| compound | space group | case | functional | remark | binding energy of the loosest Li atom [eV] | voltage for the loosest Li atom [V] |
|---|---|---|---|---|---|---|
| KLiBeF4 | P63, hexagonal | element: Li | r2SCAN | may include the filling of a band | 7.63 | 7.63 |